Computed values

rhombohedral KPrS2 (R-3m) was studied in r²SCAN+rVV10 shifted to the HSE06 gap (remark: 4f levels left out), where its threshold energy for direct absorption of 1 per micrometer equals 3.61 eV, its calculated absorption threshold measured from the band-gap energy equals 0.49 eV, its threshold energy for direct absorption of 10 per micrometer equals 3.71 eV, its direct optical absorption coefficient α at λ = 589 nm equals 0.00 per μm and its limiting efficiency of a 0.5-micrometre-thick solar cell based on the direct absorption spectrum equals 0.7 %.
Within r2SCAN, hexagonal Hf3SnC2 (P63/mmc) is found to have a minimum Hf–C interatomic distance of 2.24 Å and a minimum Hf–Sn interatomic distance of 3.07 Å.
rhombohedral ScCr2HfS6 (R3) was studied in r2SCAN, where its magnetization equals 0.42 T and its spin polarisation P(E_F) equals 100 %.
Within r2SCAN, NaCl-type americium monophosphide is found to have a magnetization of 1.45 T and a spin polarisation P(E_F) of 100 %.
Within r2SCAN, tetragonal MgMoRh2 (P4/mmm) is found to have an optical absorption per unit volume of a small spherical particle in water between 400 and 700 nm of 11 μm²/μm³ and an optical absorption per unit volume of a small spherical particle in water between 700 and 1350 nm of 3.7 μm²/μm³.
Within r2SCAN, tetragonal La2MgIr4Si3 (P-4m2) is found to have an interband ε_2 at 3 eV of 15 and an interband ε_2 at 5 eV of 8.3.
Ge2SiF8 (C2/m) was studied in r²SCAN+rVV10, where its energy above the convex hull equals 38 meV/atom, its E_coh equals 4.54 eV per atom and its theoretical density equals 3.39 g cm⁻³.
Within r2SCAN, monoclinic Ca2Pt3O8 (C2/m) is found to have a first-order pressure coefficient of the electronic gap of 9.1 meV/GPa, a calculated bandgap volume deformation potential α_V of -1.17 eV, a calculated derivative of the smallest direct gap with respect to ln V of -1.31 eV and a bulk modulus of 128 GPa.
monoclinic Ag3TeSe2 (C2/m) was studied in r²SCAN+rVV10, where its resistivity–mean free path product along the worst axis equals 86.5 ×10⁻¹⁶ Ω m².
orthorhombic BaLu2Se4 (Pnma) was studied in r²SCAN + SOC, where its VB spin splitting equals 0.00 meV, its valence-band spin-splitting coefficient α equals 0.00 eV Å, its magnitude of the conduction-band spin splitting equals 0.00 meV and its k-linear conduction-band spin-splitting coefficient equals 0.00 eV Å.
tetragonal Sr2PtZn3Ge4 (P-4m2) was studied in r2SCAN, where its plasma frequency equals 4.73 eV, its RMS Fermi velocity equals 7.16 ×10⁵ m/s, its ρ_0 × λ equals 17.4 ×10⁻¹⁶ Ω m², its smallest intraband plasma frequency equals 3.19 eV, its largest principal plasma frequency equals 5.34 eV and its ρλ product along the best axis equals 13.7 ×10⁻¹⁶ Ω m².
orthorhombic NbCu (Cmcm) was studied in r2SCAN, where its stiffness matrix element C11 equals 301 GPa, its stiffness matrix element C12 equals 108 GPa, its stiffness matrix element C13 equals 144 GPa, its stiffness matrix element C22 equals 255 GPa, its stiffness matrix element C23 equals 130 GPa and its stiffness matrix element C33 equals 247 GPa.
tetragonal MnAgZn4 (P4/mmm) was studied in r2SCAN (remark: metallic, and in good metals electrons carry most of the heat), where its bulk-to-shear modulus ratio equals 2.63, its v_l equals 4.34 km s⁻¹, its transverse sound velocity equals 2.18 km s⁻¹, its mean sound velocity v_m equals 2.44 km s⁻¹, its θ_D equals 297 K and its minimum phonon thermal conductivity equals 0.81 W/m-K.
CsLiPuSe3 (Cmcm) was studied in HSE06, where its calculated electronic band gap equals 1.07 eV.
triclinic Mn2FeGaO6 (P1) was studied in r²SCAN+U, where its effective density of states in the valence band at room temperature equals 1.1e+20 cm⁻³, its splitting between the top valence band and the next same-spin band equals 0.55 eV and its energy separation between the spin-up and spin-down valence-band maxima equals 1.31 eV.
tetragonal BaSeS2 (P-421m) was studied in r²SCAN+rVV10, where its K_0 equals 42 GPa.